DFT results

With PBE+D3(BJ), we obtain for a sheet of ZrSSe (two layers, turned 180°, S over S) a lattice constant a of 3.691 Å, a mean distance to the nearest neighbour of 2.598 Å, a height between the outermost atoms of 9.038 Å and a spacing of the two layers' centres of 5.989 Å.

With PET-OMat-S (machine-learned potential), we obtain for trigonal WMoCSi [P3m1] a volume of 12.6 Å³/atom.

With r2SCAN+rVV10, we obtain for a nanosheet of InGaSeTe (parallel bilayer, Se-on-Te stacking) (remark: doubtful) an ionization energy of 5.10 eV.

Calculations on orthorhombic TiWAl2Co2 [Imm2] (1/1 SL) with MACE-MPA-0 (machine-learned potential) yield a volume of 13.3 Å³/atom.